First-principles data

NiRh3Ge4 (Pm) by r²SCAN → formation energy -0.5 eV/atom
RbBi3S5 (Pnma) by r2SCAN+rVV10 → formation energy -0.7 eV/atom
FeOF (iron(III) oxyfluoride) (P2_1/c) by r2SCAN+U → formation energy -2.1 eV/atom
Ta3GeN (Cmcm) by r²SCAN → formation energy -0.7 eV/atom
Rb2MgNp2S6 (C2/m) by r2SCAN+rVV10 → formation energy -1.7 eV/atom
SrLa2YIr (P4/mmm) by r²SCAN → formation energy -0.4 eV/atom
SrPb2O2Te (P2_1/m) by r2SCAN+rVV10 → formation energy -1.6 eV/atom
Sr3Ir2Ge4 (C2/m) by r²SCAN → formation energy -0.6 eV/atom
Ca2ScZrSb4 (P2/m) by r2SCAN+rVV10 → formation energy -1.0 eV/atom
LiHgZn2F8 (Cmmm) by r²SCAN → formation energy -2.2 eV/atom
Ni5Sn (Cmmm) by r²SCAN → formation energy 0.0 eV/atom
VRh2Ir (Cmcm) by r²SCAN → formation energy -0.5 eV/atom